rev-vdW-DF2//r2SCAN+rVV10 predicts that the reaction GeCl2(g) + Cl* → GeCl3* (insertion in a surface bond) at a surface Ge atom next to Si on chlorine-terminated Si(001)-2×1 surface (2.36 nm² cell) (remark: not checked against measurements) has an activation energy from the adsorbed state of 0.64 eV, a ΔE‡ relative to separated reactants of 0.28 eV, an activation energy of the backward reaction of 0.75 eV and an overall kinetic barrier (largest E_later − E_earlier over all pairs of states) of 0.64 eV.

ωB97M-V//r2SCAN+rVV10 predicts that the etch step (*Ge)2SiCl2 + Cl2(g) → (*Ge)SiCl3 + *GeCl (Cl2 breaking the Si-Ge back bond; once the site has reacted with 1 Cl2; Ge in place of two of the site's Si neighbours) on silicon (100)-(2×1) with a single chlorine on each dimer atom (1.18 nm² cell) (remark: r2SCAN+rVV10 missed its lab check on barriers; a lower path may exist; includes the strain of a crowded layer) has an activation energy from the adsorbed state of 0.61 eV, an energy of the transition state relative to the isolated reactants of 0.42 eV, a reverse activation barrier, E_a,rev of 3.07 eV and an overall barrier height, max(E_j − E_i) for state j after state i of 0.61 eV.

rev-vdW-DF2//r2SCAN+rVV10 gives the reaction O-H* + Mo(C6H6)2 → O-Mo(C6H6)(C6H6·H)* at a full inhibitor layer of bis(dimethylamino)dimethylsilane (bound by SiMe2(NMe2)2 + H* → SiC4H12N* + C2H7N; 2.1 per nm²), less one molecule per cell, on amorphous SiO2 film surface with an areal OH density of 4.1/nm² (1.45 nm² cell) (remark: not checked against measurements; a spectator ligand has slipped on or left its metal; one patch of a glass that a learned potential made; the reference layer relaxed to a lower form; the slab has a lower form) an activation barrier from the adsorbed state of 1.98 eV.

rev-vdW-DF2//r2SCAN+rVV10 predicts that the reaction NH2* + CF3COOH → O2CCF3* + NH3 on NH2/NH-terminated amorphous Si3N4 (4.3 NH2/nm², 4.3 NH/nm²) (1.16 nm² cell) (remark: r2SCAN+rVV10 missed its lab check on barriers; its edge-sharing tetrahedra may be unusually reactive; one patch of a glass that a learned potential made; the slab has a lower form) has an activation barrier from the adsorbed state of 0.57 eV, an apparent barrier (transition state vs. separated reactants) of -0.29 eV and a largest barrier from a minimum on the path itself of 0.84 eV.